Simulation summary

Formula	Space group	Case	Functional	Remark	Result
rhodium interstitial in amorphous Al2O3	-	charge -1 e, most stable site in each amorphous cell, cell-averaged	r²SCAN	this method missed its lab check; a learned potential made the glass	separation of the rhodium atom from its closest neighbor 2.10 angstrom
interstitial Rh in a-SiCN:H with 39 at.% H	-	charge +3 e, most stable site in each amorphous cell, cell-averaged	r²SCAN	this method missed its lab check; the glass is a bond-switching model	separation of the rhodium atom from its closest neighbor 1.57 angstrom
an extra Rh atom in hydrogenated amorphous silicon carbide (SiC:H) with 42% H	-	charge +1, mean over cells' lowest sites	r²SCAN	this method missed its lab check; the glass is a bond-switching model	separation of the rhodium atom from its closest neighbor 1.67 angstrom
rhodium interstitial in amorphous Si3N4	-	charge +2 e, most stable site in each amorphous cell, cell-averaged	r²SCAN	this method missed its lab check; a learned potential made the glass; the guest binds to a flaw of the glass in some cells	separation of the rhodium atom from its closest neighbor 2.01 angstrom
an extra Rh atom in amorphous InGaZnO4	-	charge +3, mean over cells' lowest sites	r²SCAN	this method missed its lab check; a learned potential made the glass	separation of the rhodium atom from its closest neighbor 2.02 angstrom
Ta	Im-3m	Rh on Ta's site at the 1/2⟨111⟩ edge dislocation, Burgers vector 1/2⟨111⟩, line along ⟨112⟩, glide plane (110), one defect per 8.0 Å of line	GGA-PBEsol	-	bulk value of the shortest Rh bond length 2.81 angstrom; Lowdin charge of Rh, bulk 0.26 e
Ru	P63/mmc, hexagonal	Rh_Ru at the prismatic ⟨a⟩ edge dislocation, Burgers vector b = 1/3⟨11-20⟩, dislocation line ∥ [0001], glide plane (1-100), defect spacing along the line 8.5 Å	GGA-PBEsol	-	nearest-neighbor distance of Rh at the dislocation core 2.59 angstrom; q_Löwdin(Rh) at the dislocation core 0.13 e; distance from the dislocation core center to the most stable site 1.6 angstrom; excess Voronoi volume of its most stable site in the clean dislocation core 21.2 %
Si	Fd-3m, cubic	substitutional Rh on the Si site at the 30° Shockley partial dislocation, Burgers vector 1/6⟨112⟩, line along ⟨110⟩, glide plane (111), core structure: glide set, with its core atoms paired along the line, one defect per 15.4 Å of line	r²SCAN	-	nearest-neighbor distance of Rh in bulk, q = +1 2.33 angstrom; Löwdin atomic charge on Rh in the bulk (q = +1) 0.17 e